Calculations on an ordered monolayer of the alkyne C20H38 (R-C≡CH → RCC* + ½ H2, R = octadecyl) on pristine (110) face of NiAl (coverage 3.46 molecules nm⁻², 2 per surface cell) with r2SCAN+rVV10 on rev-vdW-DF2 geometries (remark: not checked against measurements) yield a SAM formation energy per molecule vs the unfunctionalized surface and gas-phase precursor (negative if exothermic) of -2.80 eV and a Φ_bare of 4.88 eV. With r2SCAN+rVV10 on rev-vdW-DF2 geometries, we obtain for an ordered monolayer of the carboxylic acid C7HF5O2 (R-COOH → RCOO* + H*, R = pentafluorophenyl, H* on a surface anion) on bare rutile TiO2(110) (coverage 2.61 molecules nm⁻², 1 per surface cell) (remark: not checked against measurements; sensitive to the slab's thickness) a SAM formation energy per molecule vs the unfunctionalized surface and gas-phase precursor (negative if exothermic) of -2.35 eV. With optB88-vdW on rev-vdW-DF2 geometries, we obtain for an ordered monolayer of the carboxylic acid C11H5F17O2 (R-COOH → RCOO* + H*, R = 1H,1H,2H,2H-perfluorodecyl, H* on a surface anion) on bare MgO(100) (2.84 molecules per nm², 1 per cell) (remark: not checked against measurements) a SAM formation energy per molecule vs the unfunctionalized surface and gas-phase precursor (negative if exothermic) of -2.58 eV. With rev-vdW-DF2, we obtain for an ordered monolayer of the phosphonic acid C10H6F17O3P (R-PO(OH)2 → RPO3* + H2, R = 1H,1H,2H,2H-perfluorodecyl) on bare Rh(111) (2.68 molecules per nm², 1 per cell) (remark: not checked against measurements) a SAM formation energy per molecule vs the unfunctionalized surface and gas-phase precursor (negative if exothermic) of -1.47 eV, a grafting energy per unit area from the vapour onto the ungrafted surface (negative = favourable) of -3.9 eV/nm² and a Φ_bare of 5.45 eV. Calculations on an ordered monolayer of the alkyne C14H26 (Si-H* + R-C≡CH → Si-CH=CHR*, R = dodecyl) on Si(110) surface whose outermost atoms are each bonded to one terminal H (coverage 3.19 molecules nm⁻², 2 per surface cell) with rev-vdW-DF2 (remark: not checked against measurements) yield a SAM formation energy per molecule vs the unfunctionalized surface and gas-phase precursor (negative if exothermic) of -2.98 eV and a grafting energy per unit area from the vapour onto the ungrafted surface (negative = favourable) of -9.5 eV/nm². With optB88-vdW on rev-vdW-DF2 geometries, we obtain for an ordered monolayer of C6H6O (R-OH → RO* + ½ H2, R = phenyl) on bare Au(111) (4.58 molecules per nm², 2 per cell) (remark: not checked against measurements; without the herringbone reconstruction) a SAM formation energy per molecule vs the unfunctionalized surface and gas-phase precursor (negative if exothermic) of 0.28 eV. Calculations on an ordered monolayer of the amine C6H7N (R-NH2 → RNH2*, R = phenyl) on bare RuAl(110) (3.99 molecules per nm², 2 per cell) with rev-vdW-DF2 (remark: not checked against measurements; r2SCAN+rVV10's magnetism here may be an artefact) yield a SAM formation energy per molecule vs the unfunctionalized surface and gas-phase precursor (negative if exothermic) of -1.15 eV, a grafting energy per unit area from the vapour onto the ungrafted surface (negative = favourable) of -4.6 eV/nm² and a Φ_bare of 4.94 eV. With BEEF-vdW on rev-vdW-DF2 geometries, we obtain for an ordered monolayer of the sulfonic acid C4H10O3S (R-SO3H → RSO3* + ½ H2, R = butyl) on pristine (100) face of TiN (coverage 3.2 molecules nm⁻², 2 per surface cell) (remark: not checked against measurements) a SAM formation energy per molecule vs the unfunctionalized surface and gas-phase precursor (negative if exothermic) of -2.71 eV and a Φ_bare of 3.15 eV.